Calculated properties

methylated amorphous SiO2 (a model of SiOCH), with 2.8 Si-CH3 and 1.4 OH per nm², reaction O-H* + Ru(cymene)(chd) → O-Ru(cymene)(chd·H)* (Ru(cymene)(chd) = (1,3-cyclohexadiene)(p-cymene)ruthenium) at a full inhibitor layer of acetic acid (bound by AcOH + OH* → C2H3O2* + H2O; 0.7 per nm²), 1.45 nm² cell, gas at 10 Pa by transition-state theory on optB88-vdW//r²SCAN+rVV10 (remark: not checked against measurements; from a constrained structure, not a true saddle; one patch of a glass that a learned potential made; the product can fall back, so it assumes a further step that takes 1 s; the slab may have a lower form; with estimated vibrations) -> lg(r$_{net}$ / s⁻¹) per site, competing pathways excluded, T = 150 °C -13.4, lg(r$_{net}$ / s⁻¹) per site, competing pathways excluded, T = 250 °C -11.9, lg(r$_{net}$ / s⁻¹) per site, competing pathways excluded, T = 350 °C -12.4
amorphous Si$_3$N$_4$, surface groups: 4.3 NH$_2$/nm² + 4.3 NH/nm², reaction N-H* + Hf(NMe2)4 → N-Hf(NMe2)3* + HNMe2 (Hf(NMe2)4 = tetrakis(dimethylamido)hafnium) at a full inhibitor layer of benzotriazole (bound by benzotriazole + NH2* → C6H4N3* + NH3; 3.4 per nm²), cell footprint 1.16 nm², gas pressure set to 10 Pa by transition-state theory on HSE06-D3(BJ)//r²SCAN+rVV10 (remark: not checked against measurements; from a constrained structure, not a true saddle; its edge-sharing tetrahedra may be unusually reactive; one patch of a glass that a learned potential made; the final products' energy is unknown; the slab has a lower form; with estimated vibrations) -> lg(r$_{net}$ / s⁻¹) per site, competing pathways excluded, T = 150 °C -50.2, lg(r$_{net}$ / s⁻¹) per site, competing pathways excluded, T = 250 °C -41.9, lg(r$_{net}$ / s⁻¹) per site, competing pathways excluded, T = 350 °C -36.2
bare Ru(0001) surface, reaction [C2H5S]* + Hf(NMe2)4 → NMe2* + [C2H5S]Hf(NMe2)3 (Hf(NMe2)4 = tetrakis(dimethylamido)hafnium) at a full inhibitor layer of diethyl sulfide (bound by Et2S → C2H5S* + C2H5*; 2.5 per nm²), cell footprint 1.57 nm², gas pressure set to 10 Pa by transition-state theory on optB88-vdW//r²SCAN+rVV10 (remark: not checked against measurements; no saddle was found; the products lie above the transition state; with estimated vibrations) -> lg(r$_{net}$ / s⁻¹) per site, competing pathways excluded, T = 150 °C -17.1, lg(r$_{net}$ / s⁻¹) per site, competing pathways excluded, T = 250 °C -13.2, lg(r$_{net}$ / s⁻¹) per site, competing pathways excluded, T = 350 °C -10.6